When the 193Ir Mössbauer spectrum of MgIrPtZn [F-43m] is calculated with r²SCAN, the iridium isomer shift referenced to metallic iridium is -0.99 mm/s and the ΔE_Q(Ir) is 0.00 mm/s.
We ran r²SCAN on monoclinic AcSbF8 [P21/m] and found that its minimum Sb–F interatomic distance is 1.86 Å and its minimum Ac–F interatomic distance is 2.41 Å.
We ran r²SCAN on cubic nickel gold zinc nitride (Ni6AuZnN2) [Fm-3m] and found that its volume per atom is 10.7 Å3/atom.
We ran r²SCAN on trigonal Ba2In6Sn intermetallic [P-3m1] and found that its 5d-projected local density of states at the Fermi level per eV per barium atom is 0.47, its 5s-projected local density of states at the Fermi level per eV per indium atom is 0.077, its 5p-projected local density of states at the Fermi level per eV per indium atom is 0.31, its 5s-projected local density of states at the Fermi level per eV per tin atom is 0.076 and its 5p-projected local density of states at the Fermi level per eV per tin atom is 0.20.
We ran r²SCAN on cubic K3SbO3 [P213] and found that its energy offset between the first and second valence bands is 0.00 eV.
When LiPdPb [P63/mmc] is calculated with r²SCAN, the bandwidth of hyperbolic dispersion is 0.00 eV and the average interband ε₂ between 800 and 2500 nm is 32.
We ran r²SCAN on K3Ho2YO6 [C2/m] and found that its DOS effective mass m_d* of the conduction band is 1.5 m0, its CB effective density of states at 300 K is 4.6e+19 per cm³, its energy distance from the lowest conduction band to the next is 0.75 eV, its effective mass (holes) is 2.2 m0, its DOS effective mass m*_DOS (holes) is 4.3 m0 and its effective DOS N_v (T = 300 K) is 2.3e+20 per cm³.
We ran r²SCAN+rVV10 on monoclinic cesium beryllium arsenide (CsBeAs) [C2/m] and found that its energy above hull (E_hull) is 0.0 meV atom⁻¹, its atomisation energy per atom is 3.17 eV/atom and its ρ_calc is 4.21 g/cm³.
We ran HSE06 on triclinic C13H10Cl2N2PdS [P-1] and found that its computed E_g (direct) is 2.33 eV and its computed fundamental gap including spin–orbit effects is 2.28 eV.
We ran r²SCAN + SOC on rhombohedral francium lead fluoride (FrPbF3) [R3c] and found that its energy separation of the spin-split valence bands is 30 meV, its VB spin-splitting coefficient α is 0.45 eV Å, its spin-splitting energy ΔE (CB) is 230 meV and its conduction band spin splitting parameter α_c is 1.4 eV Å.
When orthorhombic Al2B24C [Pnn2] is calculated with HSE06, the computed energy gap is 0.00 eV.
When tetragonal TiNbRh2 intermetallic [P4/mmm] is calculated with r²SCAN, the reflectivity for light of wavelength 450 nm is 52 %, the reflectivity for light of wavelength 550 nm is 56 %, the reflectivity for light of wavelength 633 nm is 60 % and the reflectivity for light of wavelength 650 nm is 61 %.